O at an interstitial site near the interface between (11-20)-oriented 4H-SiC and its SiO<sub>2</sub> overlayer, 0.4 Å into the amorphous SiO2 from interface 2, bonded to 1 C + 2 Si at charge 0, bonded to 2 Si at charge -2 | hybrid DFT (HSE06) (remark: one site in one model; its rebonding leaves an atom further out short of a bond) | net spin moment (charge state -2): 0.00 μB | length of the O atom's shortest bond, to Si (charge state -2): 1.675 Å | intrinsic atomic orbital (IAO) charge of the O atom (charge state -2): -0.98 e